Relaxed structures from a DFT study of C at the Σ5 (001) twist grain boundary in fcc Ir

They can include metastable forms and reference structures, such as a clean host or a free molecule. Learned potentials proposed many of the starting structures, and made any amorphous part.

A bicrystal and its third vector (CIr140), relaxed in r2SCAN:
141
Lattice="6.0794 6.0794 0.0016 -6.0794 6.0794 -0.0012 -1.2165 -2.432 27.5034" pbc="T T T"
Ir 0.001 0 0.862
Ir -0.001 6.083 0.862
Ir -1.229 2.447 1.168
Ir 1.234 3.636 1.172
Ir -2.443 4.851 1.169
Ir 3.635 4.851 1.171
Ir -3.634 7.312 1.168
Ir 2.445 7.312 1.17
Ir -1.23 8.527 1.169
Ir 1.234 9.716 1.172
Ir 0.608 1.815 3
Ir -3.038 3.04 3.038
Ir 3.043 3.042 3.04
Ir -0.604 4.269 2.998
Ir -4.266 5.477 3.002
Ir 1.815 5.476 3.003
Ir -1.809 6.686 3.001
Ir 4.269 6.688 3.002
Ir 0.607 7.893 3.001
Ir -0.603 10.351 3
Ir 0.001 0.002 4.939
Ir -1.202 2.435 4.938
Ir 1.207 3.647 4.939
Ir -2.43 4.876 4.934
Ir 3.646 4.877 4.939
Ir 0.004 6.081 4.939
Ir -3.643 7.287 4.935
Ir 2.439 7.286 4.939
Ir -1.203 8.515 4.937
Ir 1.207 9.726 4.938
Ir 0.625 1.826 6.865
Ir -3.036 3.039 6.861
Ir 3.042 3.044 6.863
Ir -0.618 4.257 6.863
Ir -4.258 5.46 6.857
Ir 1.822 5.459 6.863
Ir -1.815 6.702 6.858
Ir 4.263 6.703 6.863
Ir 0.627 7.899 6.861
Ir -0.62 10.342 6.86
Ir 0.003 -0.002 8.79
Ir -1.201 2.436 8.795
Ir 1.21 3.646 8.797
Ir -2.424 4.884 8.774
Ir 3.646 4.878 8.797
Ir 0.004 6.083 8.79
Ir -3.648 7.277 8.775
Ir 2.44 7.283 8.797
Ir -1.215 8.518 8.769
Ir 1.222 9.723 8.769
Ir -1.797 0.607 10.716
Ir 0.611 1.807 10.734
Ir 3.045 3.019 10.674
Ir -3.038 3.062 10.672
Ir -0.603 4.274 10.733
Ir -4.264 5.477 10.724
Ir 1.805 5.474 10.719
Ir -1.808 6.682 10.722
Ir 0.592 7.903 10.701
Ir -0.583 10.337 10.7
Ir 3.666 4.712 12.549
Ir 2.423 7.448 12.549
Ir -1.222 2.458 12.571
Ir 1.23 3.623 12.574
Ir -4.856 3.658 12.564
Ir -2.44 4.857 12.57
Ir -3.63 7.304 12.568
Ir -1.215 8.503 12.564
Ir 0.047 0.018 12.877
Ir -0.035 6.061 12.875
C 3.046 6.08 13.755
Ir 3.028 2.999 14.637
Ir -3.015 3.079 14.638
Ir -0.578 1.814 14.934
Ir -5.454 4.258 14.94
Ir 0.591 4.265 14.935
Ir -1.805 5.484 14.935
Ir -4.26 6.675 14.933
Ir -0.613 7.899 14.942
Ir 4.417 5.46 14.958
Ir 1.675 6.701 14.957
Ir 0.028 0.001 16.837
Ir -2.425 1.237 16.787
Ir 1.242 2.43 16.771
Ir -1.226 3.649 16.767
Ir 2.436 4.841 16.789
Ir -3.641 4.853 16.78
Ir -0.012 6.084 16.839
Ir -2.43 7.304 16.781
Ir 1.223 8.527 16.806
Ir -1.209 9.709 16.801
Ir -1.832 -0.602 18.709
Ir -0.599 1.833 18.711
Ir -3.038 3.04 18.708
Ir 3.048 3.04 18.71
Ir 0.611 4.246 18.711
Ir -5.471 4.259 18.735
Ir -1.838 5.469 18.73
Ir -4.23 6.691 18.737
Ir 1.844 6.683 18.719
Ir -0.598 7.899 18.738
Ir -2.419 1.227 20.643
Ir -4.863 2.423 20.645
Ir 1.211 2.424 20.642
Ir -1.208 3.655 20.633
Ir -3.642 4.861 20.648
Ir 2.438 4.862 20.645
Ir -2.42 7.306 20.648
Ir -1.214 9.735 20.638
Ir 0.006 -0.006 20.652
Ir 0.01 6.072 20.653
Ir -1.815 -0.595 22.567
Ir -0.605 1.815 22.568
Ir -3.045 3.043 22.563
Ir 3.033 3.044 22.565
Ir -5.453 4.253 22.568
Ir 0.627 4.252 22.568
Ir -1.814 5.481 22.571
Ir -4.25 6.69 22.576
Ir 1.831 6.686 22.573
Ir -0.605 7.893 22.569
Ir 0.016 -0.001 24.509
Ir -2.439 1.217 24.504
Ir -4.857 2.424 24.507
Ir 1.222 2.423 24.509
Ir -1.21 3.646 24.464
Ir -3.639 4.875 24.504
Ir 2.438 4.876 24.506
Ir 0.018 6.082 24.51
Ir -2.441 7.297 24.504
Ir -1.212 9.726 24.464
Ir -1.808 -0.622 26.334
Ir -0.614 1.839 26.337
Ir -3.017 3.053 26.337
Ir 3.063 3.052 26.339
Ir -5.484 4.245 26.337
Ir 0.596 4.243 26.338
Ir -1.806 5.457 26.335
Ir -0.615 7.919 26.337
Ir -4.251 6.69 26.639
Ir 1.829 6.689 26.636

A bicrystal and its third vector (CIr70), relaxed in r2SCAN:
71
Lattice="6.0794 0 0.001 0 6.0794 0.0005 -1.2182 -2.4305 27.5669" pbc="T T T"
Ir 0 0.003 0.864
Ir 2.445 1.236 1.171
Ir 4.849 2.45 1.17
Ir 1.235 3.639 1.174
Ir 3.635 4.853 1.172
Ir 4.27 0.61 3.004
Ir 0.608 1.817 3.001
Ir 3.042 3.043 3.041
Ir 5.475 4.273 3
Ir 1.814 5.479 3.006
Ir 0.003 0.005 4.938
Ir 2.438 1.21 4.938
Ir 4.877 2.438 4.941
Ir 1.207 3.65 4.941
Ir 3.648 4.879 4.939
Ir 4.266 0.626 6.862
Ir 0.626 1.827 6.865
Ir 3.043 3.044 6.865
Ir 5.46 4.261 6.866
Ir 1.821 5.462 6.861
Ir 0.004 0.004 8.797
Ir 2.432 1.198 8.788
Ir 4.864 2.442 8.783
Ir 1.223 3.647 8.783
Ir 3.654 4.889 8.788
Ir 1.802 -0.599 10.722
Ir 4.284 0.607 10.72
Ir 0.594 1.823 10.715
Ir 3.043 3.043 10.665
Ir 5.494 4.264 10.716
Ir 2.424 1.363 12.57
Ir 4.871 2.439 12.586
Ir 1.217 3.649 12.586
Ir 3.666 4.724 12.57
Ir 0.005 0.003 12.881
C 3.044 0.003 13.788
Ir 3.045 3.041 14.699
Ir 4.406 -0.618 15.004
Ir 1.682 0.624 15.002
Ir -0.603 1.829 14.988
Ir 0.611 4.253 14.988
Ir 2.437 -1.239 16.852
Ir 0.006 0.005 16.911
Ir 3.648 1.241 16.853
Ir 1.225 2.448 16.858
Ir 4.865 3.633 16.855
Ir 4.237 -0.607 18.785
Ir 1.85 0.611 18.793
Ir -0.599 1.819 18.792
Ir 3.042 3.041 18.769
Ir 0.606 4.262 18.79
Ir 2.436 -1.218 20.712
Ir 0.006 -0.005 20.716
Ir 3.657 1.23 20.713
Ir 1.211 2.426 20.708
Ir 4.867 3.657 20.7
Ir 0.625 -1.826 22.633
Ir 4.263 -0.595 22.635
Ir 1.827 0.61 22.64
Ir -0.608 1.816 22.632
Ir 3.032 3.045 22.631
Ir 4.867 3.649 24.531
Ir 2.436 -1.203 24.57
Ir 0.016 0.002 24.575
Ir 3.638 1.218 24.569
Ir 1.219 2.425 24.575
Ir 0.594 -1.833 26.404
Ir 4.27 -0.62 26.401
Ir -0.618 1.84 26.401
Ir 3.061 3.053 26.403
Ir 1.826 0.613 26.704
